PET-OMAD-S (machine-learned potential) gives CaMgPd2Si2 (P-3m1) a lowest zone-centre optic mode frequency (negative when imaginary) of 99.91 cm-1.

DFT-PBEsol predicts that Zn2GaBiO6 (R3) has a lowest zone-centre optic mode frequency (negative when imaginary) of 108.3 cm-1.

PET-MAD-S 1.6+D3(BJ) (machine-learned potential) predicts that Cd3HgSe2Te2 (P3m1) has a lowest zone-centre optic mode frequency (negative when imaginary) of 21.62 cm-1.

DFT-PBEsol gives Cu2ZnTiS2Se2 (Fmm2) a lowest zone-centre optic mode frequency (negative when imaginary) of 56.39 cm-1.

HSE06+D3(BJ) predicts that C28H20N2O4 (C2/c) has a lowest zone-centre optic mode frequency (negative when imaginary) of 29.29 cm-1.

PET-OMat-S (machine-learned potential) gives Co3Cu2Fe3 (Cmmm) a lowest zone-centre optic mode frequency (negative when imaginary) of 92.79 cm-1.

MACE-MPA-0 (machine-learned potential) gives AlGe2InO7 (C2/m) a lowest zone-centre optic mode frequency (negative when imaginary) of 35.17 cm-1.

DFT-PBEsol gives AlBN2 (P-4m2) a lowest zone-centre optic mode frequency (negative when imaginary) of 230.7 cm-1, an orientationally averaged electronic relative permittivity ε_r,∞ of 4.813, a static refractive index n(0) averaged over directions of 2.194 and a birefringence Δn (n_e − n_o) of -0.021.

hybrid DFT (HSE06) gives Ca5In (C2/m) a lowest zone-centre optic mode frequency (negative when imaginary) of 42.77 cm-1.

rVV10 predicts that Ba2N (dibarium nitride) (R-3m) has a lowest zone-centre optic mode frequency (negative when imaginary) of 59.85 cm-1.

SevenNet-0 (machine-learned potential) predicts that AlLu4Mg3 (P4/mmm) has a lowest zone-centre optic mode frequency (negative when imaginary) of 38.10 cm-1.

MACE-MPA-0 (machine-learned potential) predicts that Al5Au3 (Pmmm) has a lowest zone-centre optic mode frequency (negative when imaginary) of -49.85 cm-1.

DFT-PBEsol gives Ag8Hf (I4/mmm) a lowest zone-centre optic mode frequency (negative when imaginary) of 87.05 cm-1.

PET-MAD-S 1.6 (machine-learned potential) gives AsBi3Se2Te4 (Imm2) a lowest zone-centre optic mode frequency (negative when imaginary) of -40.53 cm-1.

MACE-MPA-0 (machine-learned potential) predicts that Pd3W (P4/mmm) has a lowest zone-centre optic mode frequency (negative when imaginary) of 90.24 cm-1.

MACE-MPA-0 (machine-learned potential) predicts that CuO3Sc (Pbcm) has a lowest zone-centre optic mode frequency (negative when imaginary) of -140.5 cm-1.

DFT (r2SCAN) predicts that Cu2HfP2 (P-3m1) ((0001) in-plane biaxial strain of -1%) has a lowest zone-centre optic mode frequency (negative when imaginary) of 113.0 cm-1.

DFT (r2SCAN) predicts that YAG (Y3Al5O12) (Ia-3d) has a lowest zone-centre optic mode frequency (negative when imaginary) of 120.1 cm-1.

r2SCAN+D3(BJ) predicts that C4H6Cl10Si4 (P-1) (under 2 GPa) has a lowest zone-centre optic mode frequency (negative when imaginary) of 57.25 cm-1.

PET-OMat-S (machine-learned potential) predicts that AgAl5Mn4 (P4/mmm) has a lowest zone-centre optic mode frequency (negative when imaginary) of 56.11 cm-1.

SevenNet-0 (machine-learned potential) gives AgAlBa2O4 (P4/mmm) a lowest zone-centre optic mode frequency (negative when imaginary) of 77.65 cm-1.

PET-OMAD-S (machine-learned potential) predicts that Hg5SSeTe3 (R3m) has a lowest zone-centre optic mode frequency (negative when imaginary) of 13.27 cm-1.

PET-OMat-S+D3(BJ) (machine-learned potential) predicts that C6H2Br2N2O (P212121) (under 3 GPa) has a lowest zone-centre optic mode frequency (negative when imaginary) of 18.18 cm-1.

r2SCAN+D3(BJ) gives C9H6FeO8 (P-1) a lowest zone-centre optic mode frequency (negative when imaginary) of 36.30 cm-1.